DFT results

InGaZnO₄ (amorphous, low density, 5.53 g/cm³), In atom (neighbours O at 2.08, 2.13, 2.14, 2.41 and 2.58 Å; nearest metal Ga at 3.10 Å; 1.93 Å from the defect) with the most spin in its sphere at an O vacancy with one H 3.2 Å away (charge 0; as H on metal; the missing O was bonded to 3 In and 1 Ga; the metals nearest to the vacant site are In at 1.9 Å, Zn at 2.1 Å, In at 2.3 Å, Ga at 3.0 Å and Ga at 3.5 Å)
functional: r2SCAN meta-GGA
remark: not checked against measurements; a learned potential made the glass; this method's Ga and In couplings were 30 to 70% too small in two measured radicals; the isotropic part lacks core polarization; this form is never the stable one in HSE06
a_iso(¹¹⁵In): 3813 MHz
smallest-magnitude principal value of the ¹¹⁵In hyperfine tensor: 3745 MHz
principal hyperfine parameter Aii of ¹¹⁵In (second largest in magnitude): 3750 MHz
¹¹⁵In hyperfine interaction along the principal axis of strongest coupling: 3944 MHz